Computed values

Mg2ScPb [P4/mmm] was studied in r2SCAN+SOC, where its ΔEf equals -0.32 eV per atom. Cd5BeS4Se2 [Pmm2] was studied in LDA, where its ΔEf equals -0.66 eV per atom. Within r2SCAN+SOC, N3Nb5Ta [Cm] is found to have a ΔEf of -1.05 eV per atom. Within optB88-vdW, Ti3Zn2Ga [P4/mmm] is found to have a ΔEf of -0.30 eV per atom. Within HSE06, Li9NSe3 [Pm-3m] is found to have a ΔEf of -1.09 eV per atom. AsN3Zn2 [Cmc2_1] was studied in r2SCAN+D4, where its ΔEf equals -0.16 eV per atom. CuNi4Zn5 [P4/mmm] was studied in LDA (remark: doubtful: it includes the strain energy of another functional's geometry), where its ΔEf equals -0.24 eV per atom. In3Ga3AlAs7 [R3m] was studied in r2SCAN, where its ΔEf equals -0.42 eV per atom. ordered Mg0.75Cd0.25ZnZr [I4mm] was studied in LDA (remark: doubtful: it includes the strain energy of another functional's geometry), where its ΔEf equals -0.13 eV per atom. ordered MoGe0.2Si0.8 [P4/mmm] was studied in LDA (remark: doubtful: it includes the strain energy of another functional's geometry), where its ΔEf equals -0.12 eV per atom. CuLaOTe [P4/nmm] was studied in r2SCAN, where its ΔEf equals -2.08 eV per atom. Within r2SCAN, CSc3Zn [Pm-3m] is found to have a ΔEf of -0.55 eV per atom. Within PBEsol, AlNbO4 [F-43m] is found to have a ΔEf of -2.79 eV per atom. Within HSE06, Ag4S3 [I4_1/amd] is found to have a ΔEf of 0.03 eV per atom. Within PBEsol+D3(BJ), Al2As3Ga [C222_1] is found to have a ΔEf of -0.33 eV per atom. NaLu2NbO6 [R3] was studied in PBEsol, where its ΔEf equals -3.05 eV per atom.